Simulation summary

| Crystal | System | Theory | Remark | ¹⁷O A_iso [MHz] | ¹⁷O anisotropic hfi parameter (A∥ − a)/2 [MHz] | ¹⁷O quadrupole coupling constant [MHz] | ∫(ρ↑ − ρ↓) dV over the atom's Voronoi cell [electrons] |
|---|---|---|---|---|---|---|---|
| m-hafnium dioxide | Y dopant on a Hf site next to Li in an interstitial position, charge -1, spin 1/2, about C1 symmetry, nucleus: O with 4 Hf at 2.11 to 2.25 Å, 2.14 Å from the atom with the most spin | PBEsol on HSE06 geometries | this charge is never the stable one | -0.89 | -6.04 | -0.60 | 0.078 |